compound  theory  remark  E$_{form}$ (ref. Mo(s), CH$_4$(g), H$_2$(g)) [eV]
Mo(EtCp)2 adsorbed on Mo(110)  optB88-vdW//rev-vdW-DF2  the same calculation in rev-vdW-DF2 missed its lab check  10.26